Relaxed structures from a DFT study of one impact of a neutral 50 eV Ar atom on Mo(110), with half a layer of O in threefold hollows (2×1); on a line that passes 0.18 Å from Mo at the top and 1.82 Å from O 1.1 Å above the top

They can include metastable forms, forms that only their symmetry keeps from distorting, and reference structures, such as a clean host or a free molecule. Many lattices were held, and may come from another functional. Learned potentials proposed many of the starting structures, and made any amorphous part.

A slab after an impact (130 Mo and 13 O atoms), relaxed in r2SCAN with the first 26 atoms held:
143
Lattice="-9.076 10.2683 0 -6.3532 -12.8354 0 0 0 24" pbc="T T F"
Mo -9.076 -8.985 2
Mo -6.353 -8.985 2
Mo -9.984 -6.418 2
Mo -7.261 -6.418 2
Mo -4.538 -6.418 2
Mo -13.614 -3.851 2
Mo -10.891 -3.851 2
Mo -8.168 -3.851 2
Mo -5.446 -3.851 2
Mo -2.723 -3.851 2
Mo -14.522 -1.284 2
Mo -11.799 -1.284 2
Mo -9.076 -1.284 2
Mo -6.353 -1.284 2
Mo -3.63 -1.284 2
Mo -0.908 -1.284 2
Mo -12.706 1.284 2
Mo -9.984 1.284 2
Mo -7.261 1.283 2
Mo -4.538 1.283 2
Mo -1.815 1.283 2
Mo -10.891 3.851 2
Mo -8.168 3.851 2
Mo -5.446 3.851 2
Mo -9.076 6.418 2
Mo -6.353 6.418 2
Mo -7.257 -10.265 4.115
Mo -8.162 -7.698 4.114
Mo -5.441 -7.703 4.121
Mo -11.796 -5.134 4.122
Mo -9.079 -5.136 4.115
Mo -6.349 -5.136 4.12
Mo -3.625 -5.132 4.12
Mo -12.707 -2.573 4.12
Mo -9.981 -2.562 4.12
Mo -7.258 -2.574 4.121
Mo -4.535 -2.563 4.115
Mo -1.81 -2.571 4.122
Mo -13.609 -0.004 4.125
Mo -10.893 -0.001 4.117
Mo -8.168 -0.002 4.118
Mo -5.446 0.002 4.117
Mo -2.717 -0.004 4.119
Mo -11.796 2.568 4.12
Mo -9.074 2.564 4.128
Mo -6.354 2.569 4.11
Mo -3.625 2.565 4.12
Mo -9.981 5.13 4.124
Mo -7.259 5.139 4.121
Mo -4.538 5.131 4.121
Mo -8.169 7.698 4.123
Mo -9.075 10.267 4.116
Mo -4.543 1.294 6.348
Mo -9.076 -8.99 6.363
Mo -6.36 -8.978 6.362
Mo -9.976 -6.42 6.362
Mo -7.265 -6.407 6.36
Mo -4.534 -6.431 6.371
Mo -10.895 -3.868 6.365
Mo -5.442 -3.862 6.368
Mo -13.617 -3.836 6.367
Mo -8.174 -3.838 6.36
Mo -2.728 -3.843 6.371
Mo -14.528 -1.274 6.361
Mo -11.795 -1.29 6.376
Mo -9.09 -1.285 6.351
Mo -6.351 -1.288 6.366
Mo -3.636 -1.279 6.36
Mo -0.906 -1.297 6.374
Mo -12.704 1.279 6.362
Mo -9.99 1.292 6.368
Mo -7.261 1.272 6.377
Mo -1.809 1.268 6.359
Mo -8.171 3.838 6.373
Mo -10.891 3.862 6.376
Mo -5.454 3.858 6.359
Mo -9.076 6.416 6.371
Mo -6.366 6.419 6.372
Mo -3.633 2.585 8.549
Mo -7.265 -10.256 8.627
Mo -8.174 -7.691 8.631
Mo -5.459 -7.682 8.587
Mo -11.814 -5.108 8.592
Mo -9.098 -5.132 8.638
Mo -6.373 -5.12 8.581
Mo -3.645 -5.12 8.64
Mo -12.738 -2.557 8.588
Mo -9.984 -2.558 8.641
Mo -7.287 -2.565 8.573
Mo -4.548 -2.557 8.635
Mo -1.847 -2.542 8.613
Mo -13.632 0.023 8.582
Mo -10.92 0.003 8.616
Mo -8.183 0.008 8.601
Mo -5.435 -0.007 8.603
Mo -2.752 0.026 8.583
Mo -0.016 0.012 8.639
Mo -11.806 2.572 8.649
Mo -9.094 2.579 8.618
Mo -6.362 2.572 8.628
Mo -9.998 5.145 8.61
Mo -4.567 5.148 8.597
Mo -7.288 5.162 8.622
Mo -8.186 7.711 8.65
Mo -11.907 -1.188 10.747
Mo -7.298 1.245 10.706
Mo -5.397 3.837 10.722
Mo -6.334 -9.027 10.841
Mo -9.167 -8.896 10.77
Mo -7.242 -6.452 10.847
Mo -10.057 -6.325 10.778
Mo -4.65 -6.337 10.791
Mo -11.005 -3.789 10.795
Mo -5.554 -3.785 10.761
Mo -9.068 -1.347 10.843
Mo -6.441 -1.239 10.785
Mo -1.041 -1.185 10.784
Mo -4.528 1.315 10.82
Mo -12.784 1.379 10.792
Mo -1.945 1.358 10.762
Mo -10.933 3.873 10.824
Mo -9.177 6.44 10.797
Mo -6.34 6.389 10.829
Mo -13.596 -3.896 10.852
Mo -8.136 -3.877 10.852
Mo -2.72 -3.832 10.87
Mo -14.489 -1.313 10.856
Mo -3.628 -1.269 10.871
Mo -9.939 1.266 10.908
Mo -8.243 3.889 10.867
O -6.873 -10.653 11.955
O -7.746 -8.072 11.974
O -8.653 -5.497 11.984
O -3.242 -5.467 11.984
O -9.594 -2.961 11.978
O -15.039 -2.95 11.965
O -4.164 -2.886 11.981
O -10.469 -0.399 11.969
O -5.161 -0.205 11.973
O -11.387 2.229 11.986
O -8.49 2.198 12.006
O -6.702 4.727 11.968
O -7.779 7.304 11.971
